DFT results

W3MoRu2 (space group Cmmm)
functional: PBEsol
E_f: 0.18 eV atom⁻¹